At the r2SCAN level, Ca2Ni6P5 in I4/mmm, No. 139 shows a real part of the dielectric constant at a wavelength of 633 nm of 1.4 and an imaginary part of the dielectric constant at a wavelength of 633 nm of 11. At the r2SCAN level, Pd2Cu5Au5 in C2/m, No. 12 shows a real part of the dielectric constant at a wavelength of 633 nm of -10 and an imaginary part of the dielectric constant at a wavelength of 633 nm of 13. At the r2SCAN level, YScIr2 in Cmmm, No. 65 shows a real part of the dielectric constant at a wavelength of 633 nm of -9.1 and an imaginary part of the dielectric constant at a wavelength of 633 nm of 9.9. According to r2SCAN, Pt4AlSi in P4/mmm, No. 123 has a real part of the dielectric constant at a wavelength of 633 nm of -8.7 and an imaginary part of the dielectric constant at a wavelength of 633 nm of 25. At the r2SCAN+rVV10 level, SrZrBi2 in R-3m, No. 166 shows a real part of the dielectric constant at a wavelength of 633 nm of 4.9 and an imaginary part of the dielectric constant at a wavelength of 633 nm of 8.1. At the r2SCAN level, CuInBi in F-43m, No. 216 shows a real part of the dielectric constant at a wavelength of 633 nm of -18 and an imaginary part of the dielectric constant at a wavelength of 633 nm of 19. According to r2SCAN, La4CoBi in C2/m has a real part of the dielectric constant at a wavelength of 633 nm of -0.88 and an imaginary part of the dielectric constant at a wavelength of 633 nm of 17. At the r2SCAN level, Co4Ni5 in I4/mmm, No. 139 shows a real part of the dielectric constant at a wavelength of 633 nm of -12 and an imaginary part of the dielectric constant at a wavelength of 633 nm of 22. At the r2SCAN level, MnIr3Al2 in P4/mmm shows a real part of the dielectric constant at a wavelength of 633 nm of 3.4 and an imaginary part of the dielectric constant at a wavelength of 633 nm of 17. According to r2SCAN, BaIr4As12 in Im-3 has a real part of the dielectric constant at a wavelength of 633 nm of 16 and an imaginary part of the dielectric constant at a wavelength of 633 nm of 4.8. According to r2SCAN, NdNiP in P63/mmc, No. 194 has a real part of the dielectric constant at a wavelength of 633 nm of 1.3 and an imaginary part of the dielectric constant at a wavelength of 633 nm of 11. At the r2SCAN+rVV10 level, Ba4AuZn in P4/mmm, No. 123 shows a real part of the dielectric constant at a wavelength of 633 nm of -5.0 and an imaginary part of the dielectric constant at a wavelength of 633 nm of 8.7.